Within r2SCAN ΔSCF on r2SCAN+rVV10 geometries, a surface Mo atom (bonded to O and 10 Mo, and to N of the adsorbate; 1.2 Å below the adsorbate-free surface's top heavy atom) beside adsorbed atomic N on half-monolayer (2×1) phase of O in triply coordinated sites on Mo(110) (surface concentration Γ = 0.89 nm⁻²) is found to have a core-level Mo 3d5/2 binding energy (from the Fermi level, calibrated to one measured line) of 228.15 eV, a core-level Mo 3d5/2 binding-energy shift (relative to the substrate's own line) of 0.26 eV, an initial-state part of the Mo 3d5/2 shift (relative to the substrate's own line) of 0.42 eV and a final-state (screening) part of the Mo 3d5/2 shift (relative to the substrate's own line) of -0.16 eV.